At the r2SCAN level, ThMn2B6 [Immm] shows a G of 203 GPa and an E of 464 GPa.

According to r2SCAN, Ti4NbS5 [P-6m2] has a G of 110 GPa and an E of 268 GPa.

At the r²SCAN+rVV10 level, NaAgCu2O4 [C2/m] shows a G of 28 GPa and an E of 74 GPa.

At the r2SCAN level, Zr3CP [Cmcm] shows a G of 104 GPa and an E of 259 GPa.

At the r2SCAN level, W2Co3Si Laves phase shows a G of 175 GPa and an E of 444 GPa.

According to r²SCAN+rVV10, Ba2AgBi [Fm-3m] has a G of 18 GPa and an E of 45 GPa.

At the PBE level, HfNiGa [P-62m] shows a G of 82.3 GPa and an E of 208 GPa.

At the r²SCAN+rVV10 level, Ag2HgO2 [C2/c] (no spin) shows a G of 11 GPa and an E of 32 GPa.